First-principles data

DFT (r2SCAN) predicts that trigonal V₄Cr₃Fe₂ (P3̄m1) has a states at the Fermi level per eV per atom of its element (V 3d) of 0.78, a states at the Fermi level per eV per atom of its element (Cr 3d) of 0.47 and a states at the Fermi level per eV per atom of its element (Fe 3d) of 0.54. DFT (r2SCAN) predicts that antiperovskite Fe₃SnN has a states at the Fermi level per eV per atom of its element (Fe 3d) of 0.75, a states at the Fermi level per eV per atom of its element (Sn 5s) of 0.18, a states at the Fermi level per eV per atom of its element (Sn 5p) of 0.17 and a states at the Fermi level per eV per atom of its element (N 2p) of 0.14. r2SCAN+rVV10 predicts that orthorhombic In₇Bi₃ (Cmmm) has a states at the Fermi level per eV per atom of its element (In 5s) of 0.14, a states at the Fermi level per eV per atom of its element (In 5p) of 0.26, a states at the Fermi level per eV per atom of its element (Bi 6s) of 0.048 and a states at the Fermi level per eV per atom of its element (Bi 6p) of 0.51. DFT (r2SCAN) predicts that FeNi5 (C2/m) has a states at the Fermi level per eV per atom of its element (Fe 3d) of 0.39 and a states at the Fermi level per eV per atom of its element (Ni 3d) of 0.77.